Calculated properties

formula & space group & system & method & result \\
\hline
rhombohedral Ag4PdY & R3m & - & HSE06 & D(E) averaged from about 0.2 eV below to about 0.2 eV above E_F 0.479 states/eV per atom \\
orthorhombic MoPt2Si3Zr3 & Amm2 & - & HSEsol & D(E) averaged from about 0.2 eV below to about 0.2 eV above E_F 0.113 states/eV per atom \\
rhombohedral CoRuSi3V & R3m & ε_biax = +2% in the (0001) plane, all other strains zero & r2SCAN+rVV10 & D(E) averaged from about 0.2 eV below to about 0.2 eV above E_F 0.690 states/eV per atom; strain energy per atom 14.80 meV atom⁻¹; ⟨σ_∥⟩ (tension positive) 7.909 GPa \\
orthorhombic Hf2Si6Ta & C222 & - & HSE06 & D(E) averaged from about 0.2 eV below to about 0.2 eV above E_F 0.214 states/eV per atom \\
hexagonal Al2Pd & P-62m & - & HSE06 & D(E) averaged from about 0.2 eV below to about 0.2 eV above E_F 0.277 states/eV per atom \\
W & Pm-3n & +2.4% biaxial strain in the (110) plane & r²SCAN & D(E) averaged from about 0.2 eV below to about 0.2 eV above E_F 0.305 states/eV per atom; strain energy per atom 29.13 meV atom⁻¹; ⟨σ_∥⟩ (tension positive) 11.63 GPa \\
orthorhombic GaMg2Si & Amm2 & under uniaxial strain of -0.75% in the [100] direction & HSE06 & D(E) averaged from about 0.2 eV below to about 0.2 eV above E_F 0.153 states/eV per atom; mean carrier speed at the Fermi energy 10.55 10⁵ m/s; strain energy per atom 0.380 meV atom⁻¹; uniaxial stress σ (positive in tension) -0.918 GPa \\
NbPt3 & Pm-3m & on the lattice of NbCo3 & r²SCAN & D(E) averaged from about 0.2 eV below to about 0.2 eV above E_F 0.920 states/eV per atom; mean carrier speed at the Fermi energy 3.692 10⁵ m/s \\